At the BEEF-vdW level, a (110)-oriented surface of Sc$_4$Rh$_3$Cu (space group P4/mmm) (11.2 Å thick film) (remark: doubtful: it includes the strain energy of another functional's geometry) shows a specific surface energy of 1.50 J m⁻².